formula	space group	theory	formation energy [eV/atom]
orthorhombic Ba₃Ru₂O₇	No. 65	r2SCAN+rVV10	-2.20
Rb3VSe4	I-43m	r2SCAN+rVV10	-1.21